formula, space group, theory, electron effective mass [m_e]
Hf1 O4 Sn1, "I4̄m2, tetragonal", DFT (r2SCAN), 0.45
H3 K1 N1 O3 P1, "P2₁/c, monoclinic", DFT (r2SCAN), 0.57
Ca1 Si1 Sr1, "F4̄3m, cubic", DFT (r2SCAN), 0.60
Ra3Tc2O8, R-3m, DFT (r2SCAN), 3.30
K1 P3 Zn4, "R3̄m, rhombohedral", DFT (r2SCAN), 0.35
CH7N3O4S, P21/c, r2SCAN+rVV10, 3.00
TlAg3TiSe4, P-43m, r2SCAN+rVV10, 1.30
Na4NiI6F, Cm, r2SCAN+U+rVV10, 37.00
C₂H₈BiGeNS₄, "P2₁, monoclinic", r2SCAN+rVV10, 1.30
HgGeAsBr, P3m1, r2SCAN+rVV10, 0.35
CsMnGaF6, Imma, r2SCAN+U, 0.52
Cu17 Mg7 O24, "Pmm2, orthorhombic", DFT (r2SCAN), 3.80
Co1 O8 Sb1 Sr4, "Cmmm, orthorhombic", r2SCAN+U, 19.00
Br4 Cl2 Hf1 K2, "C2/m, monoclinic", r2SCAN+rVV10, 1.80
KAg2GaF6, P21/c, DFT (r2SCAN), 0.52
Cr3 Mn3 O16 W2, "P1, triclinic", r2SCAN+U, 7.70
B1 K1 S3 Tl2, "P2₁/m, monoclinic", r2SCAN+rVV10, 0.53
Cl14 K6 Tl3, "P3, trigonal", r2SCAN+rVV10, 18.00
BaCuF4, I4/mcm, DFT (r2SCAN), 39.00
I1 Ta1 Te4, "P1̄, triclinic", r2SCAN+rVV10, 0.86
Al1 In1 O3, "R3̄, rhombohedral", DFT (r2SCAN), 0.31
I1 O6 Sr1 Tl1, "P3̄1c, trigonal", DFT (r2SCAN), 0.45
Ag4 F6 Zn1, "P4/mnc, tetragonal", DFT (r2SCAN), 0.46
As2 Cs2 In2 O7, "Imm2, orthorhombic", DFT (r2SCAN), 1.20